Task: estimate the MACE-MPA-0 (machine-learned potential) result for Li₃WO₃H₃ [R3].
Answer: c44 10.45 GPa, Voigt-Reuss-Hill Poisson ratio ν_VRH 0.322, polycrystalline longitudinal elastic wave velocity vl 4.445 km s⁻¹, polycrystalline transverse sound velocity 2.276 km s⁻¹ and Debye temperature from elastic constants 345.0 K

Task: estimate the MACE-MPA-0 (machine-learned potential) result for Mn₂FePb [P4/mmm] (remark: doubtful: it relaxed to a cell whose proportions differ from the given one's by over 8%).
Answer: c44 54.13 GPa, Voigt-Reuss-Hill Poisson ratio ν_VRH 0.275, polycrystalline longitudinal elastic wave velocity vl 3.748 km s⁻¹, polycrystalline transverse sound velocity 2.088 km s⁻¹ and Debye temperature from elastic constants 276.4 K

Q: What does PET-OMAD-S (machine-learned potential) give for Sc2CuGa3 [P3m1]?
A: The c44 is 71.50 GPa, the Voigt-Reuss-Hill Poisson ratio ν_VRH is 0.212, the polycrystalline longitudinal elastic wave velocity vl is 5.355 km s⁻¹, the polycrystalline transverse sound velocity is 3.236 km s⁻¹ and the Debye temperature from elastic constants is 416.4 K.

Task: estimate the PET-MAD-S 1.6 (machine-learned potential) result for CsLiCdF6 [P-31c].
Answer: c44 12.18 GPa, Voigt-Reuss-Hill Poisson ratio ν_VRH 0.312, polycrystalline longitudinal elastic wave velocity vl 3.187 km s⁻¹, polycrystalline transverse sound velocity 1.666 km s⁻¹ and Debye temperature from elastic constants 210.8 K

Task: estimate the PET-OMat-S (machine-learned potential) result for Zr₄Ti₃Al₅V₄ [I4mm].
Answer: c44 72.65 GPa, Voigt-Reuss-Hill Poisson ratio ν_VRH 0.316, polycrystalline longitudinal elastic wave velocity vl 5.794 km s⁻¹, polycrystalline transverse sound velocity 3.007 km s⁻¹ and Debye temperature from elastic constants 388.1 K

Task: estimate the PET-OMat-S (machine-learned potential) result for Zr2Ti2W3N7 [R3m].
Answer: c44 167.0 GPa, Voigt-Reuss-Hill Poisson ratio ν_VRH 0.340, polycrystalline longitudinal elastic wave velocity vl 6.384 km s⁻¹, polycrystalline transverse sound velocity 3.147 km s⁻¹ and Debye temperature from elastic constants 478.6 K

Task: estimate the PET-OMat-S (machine-learned potential) result for Mg₃Hg₅S₇Se [P3m1].
Answer: c44 15.45 GPa, Voigt-Reuss-Hill Poisson ratio ν_VRH 0.347, polycrystalline longitudinal elastic wave velocity vl 3.627 km s⁻¹, polycrystalline transverse sound velocity 1.755 km s⁻¹ and Debye temperature from elastic constants 198.4 K

Task: estimate the SevenNet-l3i5 (machine-learned potential) result for Cr2Ni3 [I4/mmm].
Answer: c44 100.7 GPa, Voigt-Reuss-Hill Poisson ratio ν_VRH 0.344, polycrystalline longitudinal elastic wave velocity vl 6.362 km s⁻¹, polycrystalline transverse sound velocity 3.102 km s⁻¹ and Debye temperature from elastic constants 468.0 K

Task: estimate the PET-OMat-S (machine-learned potential) result for LaCoH₆ [R-3m].
Answer: c44 36.88 GPa, highest Γ-point phonon frequency of the simulation cell 1895 cm-1, Voigt-Reuss-Hill Poisson ratio ν_VRH 0.232, polycrystalline longitudinal elastic wave velocity vl 5.038 km s⁻¹, polycrystalline transverse sound velocity 2.978 km s⁻¹ and Debye temperature from elastic constants 482.8 K

Q: What does PET-OMat-S (machine-learned potential) give for Mg₂Sc₂Mn [I4/mmm]?
A: The c44 is 43.20 GPa, the Voigt-Reuss-Hill Poisson ratio ν_VRH is 0.263, the polycrystalline longitudinal elastic wave velocity vl is 5.167 km s⁻¹, the polycrystalline transverse sound velocity is 2.930 km s⁻¹ and the Debye temperature from elastic constants is 354.3 K.

Task: estimate the PET-OMat-S (machine-learned potential) result for TiNiGe [P-6m2] (on the lattice of TiIrGe).
Answer: c44 50.91 GPa, Voigt-Reuss-Hill Poisson ratio ν_VRH 0.257, polycrystalline longitudinal elastic wave velocity vl 5.173 km s⁻¹, polycrystalline transverse sound velocity 2.958 km s⁻¹ and Debye temperature from elastic constants 394.2 K

Q: What does PET-OMAD-S (machine-learned potential) give for Hf3ZrCN2 [R3m]?
A: The c44 is 80.94 GPa, the Voigt-Reuss-Hill Poisson ratio ν_VRH is 0.265, the polycrystalline longitudinal elastic wave velocity vl is 5.245 km s⁻¹, the polycrystalline transverse sound velocity is 2.965 km s⁻¹ and the Debye temperature from elastic constants is 412.9 K.

Q: What does MACE-MPA-0 (machine-learned potential) give for Hg₃ZnSTe₃ [R3m]?
A: The c44 is 13.26 GPa, the Voigt-Reuss-Hill Poisson ratio ν_VRH is 0.326, the polycrystalline longitudinal elastic wave velocity vl is 2.935 km s⁻¹, the polycrystalline transverse sound velocity is 1.492 km s⁻¹ and the Debye temperature from elastic constants is 155.6 K.

Task: estimate the SevenNet-l3i5 (machine-learned potential) result for PtNi₄Al₅ [P4/m].
Answer: c44 66.85 GPa, Voigt-Reuss-Hill Poisson ratio ν_VRH 0.406, polycrystalline longitudinal elastic wave velocity vl 5.233 km s⁻¹, polycrystalline transverse sound velocity 2.082 km s⁻¹ and Debye temperature from elastic constants 301.6 K

Task: estimate the hybrid DFT (HSE06) result for Ag₃P [Pm-3m].
Answer: c44 0.97 GPa and Voigt-Reuss-Hill Poisson ratio ν_VRH 0.381

Q: What does DFT-PBEsol give for In₅GaAs₄Sb₂ [P3m1]?
A: The c44 is 21.77 GPa, the Voigt-Reuss-Hill Poisson ratio ν_VRH is 0.289, the hardness (Vickers, empirical estimate) is 3.785 GPa, the polycrystalline longitudinal elastic wave velocity vl is 3.889 km s⁻¹, the polycrystalline transverse sound velocity is 2.116 km s⁻¹ and the Debye temperature from elastic constants is 227.9 K.